Computed values

Task: estimate the PBEsol on r²SCAN+rVV10 geometries result for a substrate-free (0001) slab of 6 cation planes cut from hexagonal La2O3 (space group P-3m1) (indexing cell 3.9 × 3.9 × 6.1 Å, 2×2 surface supercell, bare faces, 2 Sr-for-La and 1 O vacancy per 53 Å² cell, dopants in the surface cation layer) (remark: the same calculation in r2SCAN+rVV10 missed its lab check).
Answer: segregation energy from the film's middle (negative if favorable) -0.199 eV per Sr

Q: What does r²SCAN+rVV10 give for a (100)-cut slab of B1-MgO (Fm-3m) with 7 cationic layers and vacuum on both sides (3×3 lateral cell (79 Å²), no adsorbates, 1 substitutional Sr at Mg sites, dopants in the subsurface cation layer) (remark: this method missed its lab check)?
A: The segregation energy from the film's middle (negative if favorable) is -0.143 eV per Sr.